amorphous phase of InGaZnO4 (3 K/ps quench), H atom (neighbours Ga at 1.68 Å (which has 2 O), In at 1.94 Å (5 O); nearest O at 2.69 and 2.74 Å) at an O vacancy holding one H (charge 0; as H on metal; the missing O was bonded to 2 In and 1 Ga; nearest metals Ga at 1.7 Å, In at 2.0 Å, In at 2.4 Å, Ga at 3.3 Å and Zn at 3.4 Å)
functional: LAK on r2SCAN geometries
remark: not checked against measurements; a learned potential made the glass; it may ionize in a larger cell; this form is never the stable one in HSE06
one-third of the trace of the ¹H hyperfine tensor: 39.8 MHz
A_min(¹H) (hyperfine principal value of smallest magnitude): 33.1 MHz
principal ¹H hyperfine coupling constant of intermediate magnitude: 34.0 MHz
largest-magnitude principal value of the ¹H hyperfine tensor: 52.2 MHz